- α-quartz SiO2(10-10) with 7.6 vicinal silanols per nm², etch step (*O)3Si(OH) + HCl(g) → (*O)3SiCl + H2O(g) (HCl replacing OH), 1.31 nm² cell: r2SCAN+rVV10 (remark: this method missed its lab check on barriers) E(TS) − E(adsorbed reactants) 1.35 eV, transition-state energy minus the sum of the isolated reactant energies 0.94 eV, backward barrier from the surface-bound products 1.02 eV
- otherwise H-covered Si(001)-(2×1) with SB steps (nonrebonded), reaction SnH4(g) → SnH3* + H* (dissociative adsorption) at two neighbouring atoms of a step's edge (bare Si and bare Si), 4.73 nm² simulation cell: HSE06-D3(BJ)//r2SCAN+rVV10 (remark: r2SCAN+rVV10 missed its lab check on barriers; a barrierless path may exist; a spin crossing wasn't calculated; its electronic state is in doubt) surface reaction barrier from the adsorbed reactant, E_act 0.01 eV, ΔE‡ measured from the infinitely separated reactants -0.39 eV, activation energy for the back reaction 2.41 eV, overall kinetic barrier (largest cumulative energy climb between any state and a later one) 0.01 eV
- amorphous Si₃N₄ surface terminated with 4.3 NH₂ and 4.3 NH per nm², etch step (*N)3Si(NH2) + HF(g) → (*N)3SiF + NH3(g) (HF replacing NH2), surface Si with pre-reaction bonds to N of 1.73, 1.73, 1.79 and 1.79 Å, of which the 1.73 Å one breaks, lateral cell area 1.16 nm²: rev-vdW-DF2//r2SCAN+rVV10 (remark: r2SCAN+rVV10 missed its lab check on barriers; its edge-sharing tetrahedra may be unusually reactive; one patch of a glass that a learned potential made; one site of one small amorphous model; the surface is metastable, as it has a lower form) E(TS) − E(adsorbed reactants) 1.03 eV, transition-state energy minus the sum of the isolated reactant energies 0.05 eV, backward barrier from the surface-bound products 1.52 eV
- TiN (100), bare, reaction Ru(PhEt)(Et-chd) → Ru(PhEt)* + Et-chd* (Ru(PhEt)(Et-chd) = (1-ethyl-1,4-cyclohexadiene)(ethylbenzene)ruthenium) at a full inhibitor layer of pyridine (bound by pyridine → C5H4N* + ½ H2; 4.5 per nm²), less one molecule per cell,, 1.78 nm² periodic slab model: optB88-vdW//r2SCAN+rVV10 (remark: not checked against measurements; from a constrained structure, not a true saddle; its electronic state is in doubt) E_TS − E_IS, with the adsorbed state as initial state (IS) 4.35 eV
- (100)-(2×1) Si₀.₅Ge₀.₅ with one H on each dimer atom, etch step (*Ge)(*GeH)(*Si)SiH + Cl2(g) → (*Ge)(*Si)SiHCl + *GeHCl (Cl2 breaking the Si-Ge dimer bond), starting geometry around one Si atom: bonds of 1.49 Å (Si-H), 2.36 Å (Si-Si), 2.40 and 2.45 Å (Si-Ge), in a cell of 1.22 nm²: HSE06-D3(BJ)//r2SCAN+rVV10 (remark: r2SCAN+rVV10 missed its lab check on barriers; a lower path may exist; one random arrangement of the alloy) forward activation barrier starting from the adsorbed reactant 0.47 eV, relative energy of the transition state, with the separated reactants as zero 0.23 eV, energy barrier for the back reaction 3.50 eV, overall barrier height, max(E_j − E_i) for state j after state i 0.47 eV
- amorphous SiOC (9 at.% C, no H, modeled as Si₄₂C₁₀O₆₄), reaction Si-O + H2O → Si-OH + H-O of one molecule with one Si-O bond, for the bond with the lowest-energy transition state found: PBE0-D3(BJ) on r2SCAN+rVV10 geometries (remark: barely checked against measurements; the glass is a bond-switching model; probably about 0.2 eV too low, to judge by coupled cluster on molecules) E_a (from the molecule's lowest state next to the bond) 0.33 eV
- W(110) (clean surface), reaction Ta(NtBu)(NMe2)3 → C10H26N4Ta* + H* (by C-H scission; Ta(NtBu)(NMe2)3 = (tert-butylimido)tris(dimethylamido)tantalum), 1.13 nm² periodic slab model: RPBE//r2SCAN+rVV10 (remark: r2SCAN+rVV10 missed its lab check on barriers) E_TS − E_IS, with the adsorbed state as initial state (IS) 0.69 eV, transition-state level, with the zero of energy at the separated reactants 0.36 eV
- Cu2O(100) with 5.6 bridging OH per nm² (a model of copper's native oxide), carrying the product of O-H* + RuO4 → O-RuO3(OH)*, reaction RuO3(OH)* + H2 → RuHO2(OH)2*, 1.43 nm² periodic slab model: optB88-vdW//r2SCAN+rVV10 (remark: not checked against measurements; a spin crossing wasn't calculated; its electronic state is in doubt; the precursor's own reaction is doubtful) E_TS − E_IS, with the adsorbed state as initial state (IS) 1.44 eV, transition-state level, with the zero of energy at the separated reactants 1.34 eV
- Mo(110), with half a layer of O in threefold hollows (2×1), etch step *Mo + *OH + HF(g) → *Mo-F + H2O(g) (HF turning OH into H2O; once the site has reacted with 1 HF), in-plane supercell area: 1.12 nm2: r2SCAN+rVV10 (remark: not checked against measurements; a lower path may exist) forward activation barrier starting from the adsorbed reactant 0.30 eV, relative energy of the transition state, with the separated reactants as zero -0.29 eV, backward barrier from the adsorbed product state 0.09 eV
- 4H-polytype SiC, (0001) surface with bilayer steps, remaining dangling bonds terminated by H, reaction CH3Cl(g) → CH3* + Cl* (dissociative adsorption; CH3 goes to the C atom and Cl to the Si atom) at an atom of a step's edge and a top atom bonded to it (bare C and bare Si), 2.62 nm² simulation cell: RPBE//r2SCAN+rVV10 (remark: r2SCAN+rVV10 missed its lab check on barriers) surface reaction barrier from the adsorbed reactant, E_act 0.74 eV, ΔE‡ measured from the infinitely separated reactants 0.57 eV, activation energy for the back reaction 3.25 eV
- non-crystalline TiO₂ with 4.1 surface OH groups per square nanometer, reaction C3H9Si* + H2O → C3H10OSi + H* at a full inhibitor layer of (dimethylamino)trimethylsilane (bound by SiMe3(NMe2) + H* → SiC3H9* + C2H7N; 3.4 per nm²), 1.46 nm² periodic slab model: rev-vdW-DF2//r2SCAN+rVV10 (remark: r2SCAN+rVV10 missed its lab check on layers' densities and losses; one patch of a glass that a learned potential made) E_TS − E_IS, with the adsorbed state as initial state (IS) 1.19 eV, transition-state level, with the zero of energy at the separated reactants 0.80 eV, reaction energy before product desorption, relative to the separated reactants -0.35 eV, reaction energy from the separated reactants to the separated products 0.51 eV, energy of desorption of the volatile product 0.87 eV
- amorphous HfO₂ bearing 6.7 fluorine atoms per square nanometer, reaction F* + aniline → NHPh* + HF, 1.19 nm² periodic slab model: r2SCAN+rVV10 (remark: this method missed its lab check on barriers; includes a rearrangement of the surface; one patch of a glass that a learned potential made; the slab has a lower form) E_TS − E_IS, with the adsorbed state as initial state (IS) 2.04 eV